Simulation summary

A neutral Sn interstitial in La3Zn2Sn2 in Immm (35-atom cell, from the pure elements) was studied in HSE06 (remark: doubtful: it includes the strain energy of another functional's geometry), where its E_form equals 0.03 eV.
Within rev-vdW-DF2, neutral Li_i in Al6PAs3Sb2 in Pm, monoclinic (24-atom cell, chemical potentials of the pure elements) (remark: doubtful: it includes the strain energy of another functional's geometry) is found to have an E_form of 0.47 eV.
Within r²SCAN, neutral P_i in TaP (tantalum monophosphide) in I41md, tetragonal (36-atom supercell, P-rich conditions) (remark: doubtful) is found to have an E_form of 4.52 eV.
Within r²SCAN, neutral Sn_i in Pb4SnS4Se in C2/m, monoclinic (30-atom cell, chemical potentials of the pure elements) is found to have an E_form of 2.71 eV.
Within HSE06, neutral Va_Ag in AuAg2In in I4/mmm, tetragonal (36-atom cell, chemical potentials of the pure elements) (remark: doubtful: it includes the strain energy of another functional's geometry) is found to have an E_form of 0.53 eV.
Within HSE06, neutral Va_Rh (site 2 of 3) in Mo3Rh5 in Amm2, orthorhombic (32-atom supercell, Rh-rich conditions) (remark: doubtful: it includes the strain energy of another functional's geometry) is found to have an E_form of 3.18 eV.
Within LDA, neutral Va_Te (site 2 of 3) in Zn8SSe4Te3 in Pm, monoclinic (32-atom cell, chemical potentials of the pure elements) is found to have an E_form of 3.07 eV.
A neutral Si-on-Ge antisite in GeSi5 in P2/c (48-atom cell, Ge-rich) was studied in PET-OMat-S (machine-learned potential), where its E_form equals -0.06 eV.
Neutral Va_Se (site 1 of 3) in Sc6BSe5 in C2/m, monoclinic (36-atom cell, chemical potentials of the pure elements) was studied in PBEsol, where its E_form equals 3.95 eV.
Neutral Va_B in Ru2NiB2 in P4/mbm, tetragonal (40-atom cell, chemical potentials of the pure elements) was studied in SG4 (remark: doubtful: it includes the strain energy of another functional's geometry), where its E_form equals 1.00 eV.
Neutral Va_Te (site 1 of 3) in Cd4STe3 in R3m, rhombohedral (32-atom cell, chemical potentials of the pure elements) was studied in r2SCAN+SOC (remark: doubtful: it includes the strain energy of another functional's geometry), where its E_form equals 2.94 eV.
A neutral Li interstitial in CsKSeF6 in P312 (27-atom cell, from the pure elements) was studied in PBEsol, where its E_form equals 0.79 eV.
Within r2SCAN+rVV10, neutral Cl_i in CsCaMnCl6 in C2, monoclinic (27-atom cell, chemical potentials of the pure elements) (remark: doubtful: it includes the strain energy of another functional's geometry) is found to have an E_form of -0.56 eV.
Within PBEsol, neutral Va_Ag (site 5 of 6) in AuAg15In4 in P4/mmm, tetragonal (40-atom cell, chemical potentials of the pure elements) is found to have an E_form of 0.81 eV.
Within PBEsol, neutral H_i in InAlO3 in R3, rhombohedral (40-atom cell, chemical potentials of the pure elements) is found to have an E_form of 0.99 eV.
Neutral Pt_Ca (20-fold site) in Ca3Pt7Al2 in C2/m, monoclinic (36-atom cell, chemical potentials of the pure elements) was studied in PBEsol, where its E_form equals 2.45 eV.
Neutral Al_Nb in Nb2Cr3Al in R-3m, rhombohedral (24-atom cell, chemical potentials of the pure elements) was studied in HSE06 (remark: doubtful: it includes the strain energy of another functional's geometry), where its E_form equals 0.90 eV.
Within r2SCAN+SOC, neutral Va_In in ZrIn2Ga in P4/mmm, tetragonal (32-atom cell, chemical potentials of the pure elements) (remark: doubtful: it includes the strain energy of another functional's geometry) is found to have an E_form of 0.59 eV.
Neutral Va_S (site 3 of 6) in HfZrPtS6 in P3m1, trigonal (36-atom cell, chemical potentials of the pure elements) was studied in HSE06+D3(BJ) (remark: doubtful: it includes the strain energy of another functional's geometry), where its E_form equals 4.50 eV.
Within r2SCAN+SOC, a neutral Cs interstitial in Cs2PdCuCl6 in I4/mmm (30-atom cell, from the pure elements) (remark: doubtful: it includes the strain energy of another functional's geometry) is found to have an E_form of 0.22 eV.
Within r2SCAN+SOC, a neutral Bi interstitial in ScZrBi in I4/mmm (30-atom cell, from the pure elements) is found to have an E_form of 2.71 eV.
Neutral Ti_Al (next to 10 Al and 2 Ti) in TiAl7 in Fm-3m, cubic (32-atom supercell, Ti-rich conditions) was studied in MACE-MPA-0 (machine-learned potential), where its E_form equals -0.78 eV.
Within LDA, neutral Va_Sb (site 2 of 2) in Ga6P3AsSb2 in P3m1, trigonal (36-atom cell, chemical potentials of the pure elements) (remark: doubtful: it includes the strain energy of another functional's geometry) is found to have an E_form of 2.27 eV.
Within r2SCAN-L, neutral Rh_Hf in Hf3Rh2In3 in P31m, trigonal (48-atom cell, chemical potentials of the pure elements) (remark: doubtful: it includes the strain energy of another functional's geometry) is found to have an E_form of 1.12 eV.
Neutral Fe_i in LaFeSi3 in I4mm, tetragonal (25-atom cell, chemical potentials of the pure elements) was studied in PBEsol, where its E_form equals 0.51 eV.
Within r²SCAN, a neutral Cd vacancy (site 3 of 3) in Cd3Ga2GeO8 in Cm (28-atom cell, from the pure elements) is found to have an E_form of 5.57 eV.
Neutral Va_Cl in Ba3In2O5Cl2 in I4/mmm, tetragonal (24-atom cell, chemical potentials of the pure elements) was studied in HSE06 (remark: doubtful: it includes the strain energy of another functional's geometry), where its E_form equals 4.14 eV.
Within r2SCAN+SOC, neutral La_Au in Ca3LaAu4 in Im-3m, cubic (32-atom cell, chemical potentials of the pure elements) (remark: doubtful: it includes the strain energy of another functional's geometry) is found to have an E_form of 2.50 eV.
Neutral B_i in TaAl2C2 in P63/mmc, hexagonal (40-atom cell, chemical potentials of the pure elements) was studied in r²SCAN (remark: doubtful: it includes the strain energy of another functional's geometry), where its E_form equals 1.74 eV.
Neutral Va_La in La2Ir4ZnGe3 in P-4m2, tetragonal (30-atom cell, chemical potentials of the pure elements) was studied in r²SCAN, where its E_form equals 4.59 eV.
Within PBEsol, neutral Va_Te (5-fold site) in CsLaCdTe3 in Cmcm, orthorhombic (36-atom cell, chemical potentials of the pure elements) is found to have an E_form of 2.21 eV.
Neutral Te_Pb (site 2 of 3) in Pb3CdSn3Te7 in P1, triclinic (28-atom cell, chemical potentials of the pure elements) was studied in LDA (remark: doubtful: it includes the strain energy of another functional's geometry), where its E_form equals 1.25 eV.